Computed values

According to HSE06, a substitutional tungsten impurity at the hafnium site neighboring a substitutional strontium impurity at the hafnium site in HfZrO4 (HZO) (No. 7) (chemically ordered alloy, most stable configuration at every charge state) (remark: the supercell may bias an open shell's anisotropy; not checked against measurements) has a ∂E^f/∂ε_biax, (001) plane, tensile ε > 0, q = -2, EF = VBM of -200 meV/% and a first derivative of the defect formation energy with respect to tensile strain, [100] uniaxial stress, q = -2, Fermi level pinned at the top of the valence band of -15 meV/%. At the r2SCAN level, an O atom (bonded to 2 Ga and 1 Zn at 1.84 to 1.97 Å) in amorphous indium gallium zinc oxide with an atomic ratio of In:Ga:Zn = 1:2:1 (pristine, quenched model 6) (remark: such values missed their lab check; a learned potential made the glass) shows a ¹⁷O quadrupole coupling C_Q (eQV_zz/h) of 5.08 MHz and a quadrupole asymmetry parameter η of 0.46. According to r2SCAN, a substitutional boron impurity at the aluminum site neighboring a substitutional boron impurity at the aluminum site in AlN (aluminum nitride) (charge +1, C1 symmetry, local vibrational mode: the highest of 2) has a harmonic vibrational frequency of 965 cm^-1 and an ω_harm (¹¹B → ¹⁰B at both defect B atoms) of 994 cm^-1. According to rev-vdW-DF2//r2SCAN+rVV10, a neutral Bi atom on Si's site in H-covered Si(001)-2×1, strained by −3.0% in its plane (2.22 nm² cell) (remark: r2SCAN+rVV10 missed its lab check; a state is metallic, and so sensitive to the k-mesh) has a second-layer segregation energy relative to the ninth layer, negative if favourable of -0.19 eV, an E_seg(9→3, between dimer rows), negative if favourable of -0.07 eV, a segregation energy, ninth to third atomic layer beneath a dimer row, negative values favorable of 0.03 eV, an E_seg from layer 9 to layer 4 between dimer rows, negative if favourable of -0.13 eV, a segregation energy from the ninth atomic layer to the fourth atomic layer (under a dimer row), negative if favorable of 0.17 eV and a layer-9-to-layer-6 segregation energy, negative for favourable segregation of 0 eV. At the rev-vdW-DF2//r2SCAN+rVV10 level, the etch step HBr(g) → Br (on 1 Ta) + H (on 1 N) (HBr splitting its H-Br bond, starting over Ta and N) on bare cubic TaN(100), distorted (A = 1.54 nm² per surface cell) (remark: not checked against measurements; its electronic state is in doubt; the ideal slab's distortion is peculiar to this cell) shows a reaction energy ΔEr from the isolated reactants to the product of -2.11 eV. At the DD-r2SCAN level, a native aluminum interstitial in α-alumina (overall spin moment 0 μB when the defect charge is -1, 1 μB when it is -2, metastable arrangement when it is -1) shows a (-/2-) charge transition level above the VBM of 8.49 eV and a (-/2-) charge transition level below the CBM of 1.66 eV. At the DD-r2SCAN level, a substitutional manganese impurity at the indium site in c-indium oxide (In site with 6 O ligands, mean bond length 2.18 Å, net spin moment 3 μB when the charge is +1 and 4 μB when it is 0, metastable geometry at charge 0) (remark: such values missed their lab check) shows a vertical photoionisation energy for electron release from charge state 0 of 2.57 eV. According to harmonic transition-state theory on optB88-vdW//rev-vdW-DF2, the reaction Ru(dmpd)2* → Ru(CH3C(CH)CHC(CH2)CH3)(dmpd)* + H* on Ru(0001) precovered with 5.0 O per nm² (1.59 nm² cell, dmpd: 2,4-dimethylpentadienyl) (remark: the same calculation in rev-vdW-DF2 missed its lab check on clean surfaces' barriers; may be too fast, as any rise to the separated fragments isn't counted) has a log10 of the forward rate constant in s⁻¹ at 200 °C of 11.2, a log10 of the forward rate constant in s⁻¹ at 300 °C of 11.6 and a log10 of the forward rate constant in s⁻¹ at 400 °C of 11.9. According to CCSD(T)//ωB97X-D3(BJ), the gas-phase dissociative electron attachment e⁻ + InF3(OMe2) → InF3⁻ + Me2O (remark: not checked against measurements) has a thermodynamic threshold energy at 0 K of -1.20 eV. At the ωB97X-D3(BJ) level, the gas-phase insertion pathway from SiCl4 + GeH2 to GeH2ClSiCl3 shows a d(Si-Cl) for the reacting bond of reactant 1 of 2.02 Å, a Mayer's bond order for the reacting silicon-chlorine bond in the first-listed reactant of 1.25 and a first reactant's Hirshfeld charge on silicon of 0.34 e. At the HISS level, a zinc vacancy neighboring a substitutional aluminum impurity at the gallium site in InGaZnO4 (IGZO) (No. 10) (ordered cations, spin moment of 1 μB in the -1 charge state and 0 μB in the -2 charge state) (remark: one charge is never the lowest (negative U)) shows a mass-weighted atomic displacement between the relaxed -1 and -2 charge states of 4.09 amu^½ Å and a max. atomic displacement, -1/-2 of 0.28 Å. At the r2SCAN level, a substitutional phosphorus impurity at the silicon site neighboring a substitutional carbon impurity at the oxygen site in alpha-quartz silica (N↑ − N↓ equivalent to 2 μB at q = +1 and 1 μB at q = 0) (remark: such energies were too low in their lab check) shows a vertical emission energy for radiative electron capture at charge state +1 of 2.90 eV, a vertical photoionisation energy for electron release from charge state 0 of 5.51 eV, a vertical emission energy for radiative hole capture at charge state 0 of 1.10 eV and a Franck-Condon photoionization energy for hole release from charge +1 of 3.70 eV. According to r2SCAN on HSE06 geometries, a substitutional chromium impurity at the tin site in rutile tin dioxide (No. 136) (charge 0, spin 1, about D2h symmetry, nucleus: Sn with 6 O at 2.05 to 2.08 Å, 3.16 Å from the atom with the most spin, mean of 2 alike) (remark: the isotropic part lacks core polarization) has a ¹¹⁹Sn isotropic hyperfine parameter of -245 MHz and an anisotropic ¹¹⁹Sn hyperfine coupling constant b (A∥ = a + 2b) of -4.11 MHz. At the r2SCAN+rVV10 level, In_3/m-HfO2(-111) with 2.3 terminal OH/nm² and 2.3 bridging OH/nm² (lowest-energy geometry found, no chemical reaction with the support) (remark: this method missed its lab check) shows an average adatom–adatom binding energy per atom of the cluster, isolated-adatom reference (positive = attractive) of 0.21 eV, an energy to remove one atom from the cluster as an isolated adatom of 0.40 eV and a mean adsorption energy per atom relative to free atoms (positive = exothermic) of 1.83 eV. At the LC-ωPBE-D3(BJ)/SMD//B3LYP-D4 level, the breaking of the Mo-O bond in a cluster model of MoO3, MoO2(OH)-OMoO2OH, on reaction with H3PO4 in the aqueous phase (no further explicit waters, etchant at 1 mol/L, an alternative to the lowest path found, a path on which the metal first binds the new group) (remark: this method missed its lab check; the metal has fewer neighbors than in many solids, so may react far more easily than its film; the metal may hold too few waters; ωB97M-V's barriers on metals are below measured ones; forms with a further bridge, which can be much lower, were left out) shows a free energy of activation ΔG_act (25 °C, max. rise from reactants or any prior minimum) of 38.2 kJ mol⁻¹. At the HSE06 level, gallium on the hafnium site near the interface of a-HfO2 on a-InGaZn4O7 (site in the amorphous HfO2 film, 2.1 Å off interface 2, CN = 8 (O)) (remark: one site in one model; a metastable level; this method missed its lab check) shows a (0/-1) charge transition level above the VBM of amorphous InGaZn4O7 of 1.30 eV, a conduction band minimum of amorphous InGaZn4O7 minus the (0/-1) charge transition level of 1.17 eV, a (0/-1) charge transition level above the VBM of amorphous HfO2 of 1.26 eV and a conduction band minimum of amorphous HfO2 minus the (0/-1) charge transition level of 4.29 eV. According to r2SCAN, Ti at the coincidence interface of Ru(0001) with O-terminated α-quartz SiO2(0001) (one solute atom per 0.82 nm², matched at 13:4 surface cells, rotated by 13.9°, SiO2 strained by -0.9% and -0.9%) (remark: this method missed its lab check; an idealized interface, with no sites tried inside the SiO2; the fracture surfaces are metastable; the bare oxygen-rich face may have a lower form) has a free-surface minus interface segregation energy per solute atom (Rice-Wang, negative = embrittling), with the solute on the Ru fracture surface of 2.96 eV and a change in ideal work of separation per area, solute remaining on the Ru surface of 0.58 J/m2. At the harmonic transition-state theory on r2SCAN+rVV10//rev-vdW-DF2 level, the reaction SiI* + H* → HI* + Si* on Mo/Si-terminated tetragonal MoSi2(110) (remark: the same calculation in rev-vdW-DF2 missed its lab check on barriers; no saddle was found on the path) shows a log10 of the forward rate constant in site⁻¹ s⁻¹ at 200 °C and unit coverages of -3.7, a log10 of the forward rate constant in site⁻¹ s⁻¹ at 300 °C and unit coverages of -0.6, a log10 of the forward rate constant in site⁻¹ s⁻¹ at 400 °C and unit coverages of 1.6 and a base-10 logarithm of the per-site reverse rate constant in s⁻¹ at 300 °C and unit coverages of 6.6. At the binary-encounter-Bethe (BEB) theory on G0W0 levels//ωB97X-D3(BJ) level, gaseous Ta(O)Me3 (name: trimethyloxotantalum) (remark: not checked against measurements) shows a Maxwell-averaged electron ionisation rate coefficient ⟨σv⟩ at Te = 2 eV of 3.4e-16 m³/s, a Maxwell-averaged electron ionisation rate coefficient ⟨σv⟩ at Te = 3 eV of 3.1e-15 m³/s, a Maxwell-averaged electron ionisation rate coefficient ⟨σv⟩ at Te = 5 eV of 2.2e-14 m³/s and a Maxwell-averaged electron ionisation rate coefficient ⟨σv⟩ at Te = 10 eV of 1.1e-13 m³/s. At the PBEsol at r2SCAN's lattice level, a substitutional phosphorus impurity at the sulfur site in zinc-blende ZnS (charge +3, C1 symmetry, local vibrational mode: the highest of 4 found about its light atoms, mainly a stretch of S-P) (remark: the defect has a further local mode, which wasn't calculated; the cell may be too small) shows a harmonic vibrational frequency (64-site supercell, single k-point) of 430 cm^-1. At the RPBE//rev-vdW-DF2 level, Al–amidinate cleavage on Al/Ru-terminated RuAl(110) (Al(CH3CH(CH2)CH3)2(Me-amd)* → Al(CH3CH(CH2)CH3)2* + Me-amd*) (Me-amd: N,N'-dimethylacetamidinate) (remark: the reactant is unbound in this method, so this means little) shows an activation energy from the adsorbed reactant of 0.20 eV. At the HSE06 level, C_O + H near the interface of amorphous Al2O3 on amorphous In3GaZn2O8 (distance from interface 1 into the amorphous In3GaZn2O8: 2.3 Å) (remark: one site in one model; one charge is only metastable; the passivant doesn't stay bonded at the defect; includes a wider rearrangement of the stack; an unsure charge correction; its depth differs with its charge; this method missed its lab check) shows a (+5/+4) charge transition level above the VBM of amorphous In3GaZn2O8 of 4.40 eV. At the r2SCAN level, an O vacancy near the o-Hf0.5Zr0.5O2(100)/a-Al2O3 interface (1.3 Å into the amorphous Al2O3 from interface 1, total charge +1, reaction: H in the O vacancy → the vacancy + H on a nearby anion) (remark: one path at one site in one model; the end is hardly a minimum; only H's modes are counted; not checked against measurements) shows a zero-point vibrational energy (ZPVE) correction to the forward barrier height, with H of -0.044 eV, a ΔZPE of the forward barrier for D of -0.031 eV, a ZPE correction to the reverse activation energy (H) of -0.119 eV, a zero-point contribution to the barrier of the back reaction with deuterium of -0.084 eV, a ZPE correction to the reaction energy (H) of 0.074 eV and a change in reaction energy due to zero-point energy, deuterated of 0.053 eV. At the PBE0-D3(BJ)/SMD//B3LYP-D4 level, the aqueous cleavage of the Si-O bond of SiF3-OAl(OH)3⁻ (a cluster model of a silicate of Al) by acid hydrolysis with H3O⁺ (3 added explicit waters, c(etchant) = 1 mol/L, along the associative path) (remark: this method missed its lab check; the change with temperature is unreliable; the metal has fewer neighbors than in many solids, so may react far more easily than its film; the metal may hold too few waters; forms with a further bridge, which can be much lower, were left out) shows a per-bond log10 TST rate (rate in s⁻¹) for 1 M etchant at T = 80 °C of 5.8 and a per-bond log10 TST rate (rate in s⁻¹) for 1 M etchant at T = 160 °C of 6.4.